DFT results

Within RPA on RPBE's orbitals, for r²SCAN's lowest face, orthorhombic Ho2CuS [Cmcm, orthorhombic] is found to have a γ_RPA of 0.91 J/m².